Computed values

- amorphous InGaZnO₄ quenched at 270 K/ps, O atom (bonded to 3 In and 1 Zn; 2.98 Å from the defect) at interstitial H (charge -1; as a hydroxyl; nearest metals Zn at 2.6 Å, Zn at 2.7 Å, Zn at 2.8 Å, In at 2.9 Å and In at 3.3 Å): DFT-r2SCAN (remark: not checked against measurements; a learned potential made the glass; metals trap two of the electrons, and in HSE06 such forms are almost never as stable as charge +1; includes a lasting rearrangement of the glass; without the cell's charged background, about 0.2 eV higher per unit of positive charge; with the core hole its sign may differ) ΔEB(O 1s, initial state) with respect to the pristine-film O average 0.03 eV, initial-state oxygen 1s core-electron binding energy minus that of the same atom without the defect -0.40 eV
- dried amorphous SiO2, with strained, exposed Si and 1.4 free OH per nm², reacted CO (inserted into a surface Si-O bond), coverage 0.69 per nm²: r2SCAN on r2SCAN+rVV10 geometries (remark: one small patch, and a learned potential made the glass; the surface is metastable, as it has a lower form; other products may be lower) vacuum level with the adsorbate relative to that of the adsorbate-free surface 0.16 eV
- adsorbed SiHN(C(CH₃)(NCH₃))(CH₃) on the (10-15) surface of ruthenium: rev-vdW-DF2 (remark: this method missed its lab check; some starts fell apart, so it may be short-lived) energy of formation from CH₄(g), NH₃(g), SiH₄(g) and H₂(g) -0.04 eV
- wurtzite aluminum nitride, lithium on the aluminum site complexed with oxygen on the nitrogen site, lowest-energy structure taken separately for each charge: DFT-HSE06 (remark: not checked against measurements) V_rel (q = -1, EF = VBM) 1.5 Å³, relaxation volume of the defect with charge -1, electron chemical potential at the CBM -5.5 Å³, change in formation energy per unit tensile biaxial strain in the (001) plane for charge state -1 with the Fermi level at the valence band maximum -158 meV/%, lowest slope of formation energy vs. tensile strain among defect orientations, uniaxial stress along [100], charge -1, Fermi level at the valence band maximum -61 meV/%, strain coefficient of the formation energy (tension positive) for uniaxial loading along [100] with free lateral relaxation, most positive over orientations, charge -1, Fermi level at EV -46 meV/%
- C₆H₆ adsorbed on Mo(110), 1.75 nm² surface supercell: r2SCAN+rVV10//rev-vdW-DF2 (remark: not checked against measurements) average binding energy per adsorbate at 0.6 per nm², with negative meaning bound -2.87 eV, average binding energy per adsorbate at 1.1 per nm², with negative meaning bound -2.83 eV, average binding energy per adsorbate at 1.7 per nm², with negative meaning bound -2.77 eV, average binding energy per adsorbate at 2.3 per nm², with negative meaning bound -2.71 eV, average binding energy per adsorbate at 2.9 per nm², with negative meaning bound -2.19 eV
- SiO2 on relaxed Si0.5Ge0.5(001), Ge dangling bond (backed by two Si and one Ge) (charge 0; spin moment 1 μB; 0.5 Å into the Si0.5Ge0.5 from the interface; nearest its centre are Ge at 0.0 Å, Si at 2.4 Å and Si at 2.4 Å) in a stack: PBEsol on HSE06 geometries (remark: atoms' shifts narrowly missed their lab check; one small model of the interface; the alloy is an ordered stand-in) defect-induced initial-state ΔEB(Ge 2p) for one atom at a distance of 3.7 Å from the defect center -0.02 eV, defect-induced initial-state ΔEB(Si 2p) for one atom at a distance of 3.8 Å from the defect center -0.02 eV, defect-induced initial-state ΔEB(Si 2p) for one atom at a distance of 3.9 Å from the defect center -0.01 eV, defect-induced initial-state ΔEB(Si 2p) for one atom at a distance of 4.0 Å from the defect center -0.01 eV, defect-induced initial-state ΔEB(O 1s) for one atom at a distance of 4.0 Å from the defect center -0.03 eV, defect-induced initial-state Si 2p binding-energy shift averaged over 2 atoms 4.1 Å from the defect center 0.00 eV
- amorphous phase of In-Ga-Zn-O with 4:2:3 cation stoichiometry, O atom (bonded to 1 In and 2 Ga at 1.83 to 2.15 Å), defect-free, melt-quenched sample 1: HSE06 on r2SCAN geometries (remark: such values missed their lab check; a learned potential made the glass) ¹⁷O C_Q -3.07 MHz
- Cu₂O(100) with 5.6 bridging OH/nm² (model of native copper oxide), reaction [C6H6N]* + MoCl5 → Cl* + [C6H6N]MoCl4 at a full inhibitor layer of aniline (bound by aniline + OH* → C6H6N* + H2O; 4.2 per nm²), less one molecule per cell,, surface cell area 1.43 nm², p = 10 Pa: transition-state theory on HSE06-D3(BJ)//r2SCAN+rVV10 (remark: not checked against measurements; a structure isn't fully relaxed; from a constrained structure, not a true saddle; its electronic state is in doubt; the adsorbed precursor is ionized, so this holds only at about one per cell; with estimated vibrations) lg(r_net / s⁻¹) per site, competing pathways excluded, T = 250 °C -5.9, lg(r_net / s⁻¹) per site, competing pathways excluded, T = 400 °C -1.9, lg(r_net / s⁻¹) per site, competing pathways excluded, T = 550 °C -0.5